Formula & System & Theory & Remark & Result \\
\hline
antipolar orthorhombic (Pbca) ZrO2 & clamped to the polar phase's (111) plane at 0% biaxial strain, in its own lowest orientation & DFT-LDA & not checked against measurements & smallest pseudocubic lattice constant 4.997 angstrom; intermediate pseudocubic lattice parameter 5.031 angstrom; longest pseudocubic lattice parameter 5.212 angstrom \\
F on O's site in amorphous Ga-Zn oxide (Ga:Zn = 2:1) & at an O site originally bonded to Ga at 1.81 Å, Ga at 1.88 Å, Zn at 1.99 Å & DD-PBE0 & a learned potential made the glass; not checked against measurements; one site in one model & transition level ε(+/-) measured down from the CBM 0.51 eV \\
low-density amorphous InGaZnO₄ (5.53 g/cm³) & In atom (bonded to 5 O; 3.29 Å from the defect) at an O vacancy holding two H (charge 0; as two H on metals; the missing O was bonded to 1 In, 1 Ga and 1 Zn; nearest metals Zn at 2.6 Å, In at 2.6 Å, Ga at 2.7 Å, Zn at 2.9 Å and Zn at 3.2 Å) & LAK on r²SCAN geometries & such values missed their lab check, which had only other elements; a learned potential made the glass & ¹¹⁵In NMR quadrupolar coupling parameter C_Q 248 MHz \\
gaseous BMeF & name: fluoro(methyl)boron & ωB97X-D3(BJ) & - & Hirshfeld partial charge on boron 0.17 e; net Hirshfeld charge on the Me ligand -0.03 e; Hirshfeld partial charge on fluorine -0.14 e; Hirshfeld spin population on the B atom 0.77; Hirshfeld spin population of the methyl group 0.14; Hirshfeld spin population on the F atom 0.09 \\
hydroxylated (1̄11) face of monoclinic-phase HfO₂ bearing 2.3 terminal and 2.3 bridging OH groups per square nanometer & C atom (bonded to O, and to Hf of the surface) of intact adsorbed CO, areal coverage of 0.76 per square nanometer & PBEsol ΔSCF on r²SCAN+rVV10 geometries & not checked against measurements; less sure, as electrons probably drifted into a level that the hole pulls down & C 1s CLS vs. O-bonded C in gas-phase CO -3.01 eV \\
gas-phase reaction Al(NMe2) → Al + NMe2 & - & a collision-limit estimate on ωB97M(2)//PBE0-D3(BJ) & not checked against measurements & maximum possible log10 k∞ at 200 °C, k∞ in s⁻¹ -24.2; maximum possible log10 k∞ at 300 °C, k∞ in s⁻¹ -17.0; maximum possible log10 k∞ at 400 °C, k∞ in s⁻¹ -11.9 \\
clean W(110) & ZrCl4 adsorbed, simulation cell cross-section 1.13 nm² & r²SCAN+rVV10 & the adsorbed molecule has a nearly broken bond & molecular E_ads, negative for exothermic adsorption -3.44 eV \\
a-SiO₂ (4.1 OH/nm²) & reaction O-H* + MoF6 → O-MoF5* + HF at a full inhibitor layer of butylphosphonic acid (bound by BuPO3H2 + OH* → PC4H10O3* + H2O; 3.4 per nm²), 1.45 nm² supercell, gas pressure 10 Pa & transition-state theory on r²SCAN+rVV10 & not checked against measurements; one patch of a glass that a learned potential made; the slab has a lower form; with estimated vibrations & log10 of the net rate per site in s⁻¹ at 250 °C, for this reaction in the absence of competing ones -17.5; log10 of the net rate per site in s⁻¹ at 400 °C, for this reaction in the absence of competing ones -13.4; log10 of the net rate per site in s⁻¹ at 550 °C, for this reaction in the absence of competing ones -10.8 \\
reactant complex of the gas-phase reaction Ru(C2H5)Cp(CO) + cyclo[NHSiH2NHSiH2] → RuH(cyclo[NSiH2NHSiH2])(C2H5)Cp(CO) & singlet; second reactant: a molecular model of a silazane ring of two Si; surface modeled: silicon nitride & ωB97X-D3(BJ) & a structure keeps a stray imaginary mode & ΔS with respect to the free reactants at 298 K and 1 bar -178.5 J/(mol K) \\
4H-SiC & F-vacancy pair (FC–VC), 4H polytype, charge +2, spin 1/2, on the quasi-cubic site of C and the quasi-cubic site of C, about C1 symmetry, nucleus: C with 4 Si at 1.87 to 2.04 Å, 3.4 Å from the atom with the most spin, mean of 2 alike & HSE06 hybrid DFT & - & ¹³C hyperfine A-tensor eigenvalue closest to zero 32.2 MHz; middle principal component of the carbon-13 HFC tensor (ordered by magnitude) 32.5 MHz; largest-magnitude principal component of the carbon-13 HFC tensor 45.0 MHz; core-polarization contribution to the ¹³C isotropic hyperfine coupling constant -4.00 MHz \\
HfOF₂ in the amorphous phase & reaction HfCl* + 3 F* → Hf vacancy + HfF3Cl(g) at a top Hf atom (originally bonded to 6 F), 1.39 nm^2 surface supercell & r²SCAN+rVV10 & not checked against measurements; one site of one small amorphous model & ΔE_des of the etch product 2.87 eV \\
InP & N interstitial defect (Nᵢ) & r²SCAN+rVV10 with HSE06 band edges & a lower state may be missing & transition level ε(+/0) measured from the VBM 0.50 eV; transition level ε(+/0) measured down from the CBM 0.91 eV \\